DFT results

At the HSEsol level, Cu4SiTe4 [P2221, #17] shows a ΔH_f of -0.08 eV per atom.
According to r2SCAN meta-GGA, WTiN2 [Imm2, #44] has a ΔH_f of -1.22 eV per atom.